Calculated properties

We ran PBEsol on r²SCAN+rVV10 geometries on Pb-doped BaTiO3 perovskite (2 Pb replacing Ba per 8 f.u.) (monoclinic Cm, one special quasirandom structure, stress-free, pseudocubic axes a ≤ b ≤ c) (remark: this method missed its lab check) and found that its optical permittivity along a is 6.46, its optical permittivity along b is 6.46 and its optical permittivity along c is 5.98.
We ran GGA-PBEsol on Zn/Ta co-substituted rutile TiO2 (2 Zn and 4 Ta per 12 f.u., each replacing one Ti) (lowest arrangement found, stress-free, space group Cmmm, the ideal rutile cell's axes a ≤ b) (remark: the same calculation in PBEsol on the r2SCAN+rVV10 structure missed its lab check) and found that its optical permittivity along a is 6.44, its optical permittivity along b is 6.44 and its optical permittivity along c is 6.92.
When a perovskite SrTiO3/SrZrO3 (001) superlattice (1/3 superlattice, fully relaxed, space group Pc, pseudocubic axes with a ≤ b) is calculated with PBEsol on r²SCAN+rVV10 geometries (remark: this method missed its lab check), the optical permittivity along a is 4.80, the optical permittivity along b is 4.80 and the optical permittivity along c is 4.89.
When anatase TiO2:Zn,Sb (2 Zn and 4 Sb at Ti sites, 12-formula-unit cell) (lowest arrangement found, stress-free, space group Cc, the ideal anatase cell's axes a ≤ b) is calculated with PBEsol on r²SCAN+rVV10 geometries (remark: this method missed its lab check), the optical permittivity along a is 5.18, the optical permittivity along b is 5.21 and the optical permittivity along c is 5.07.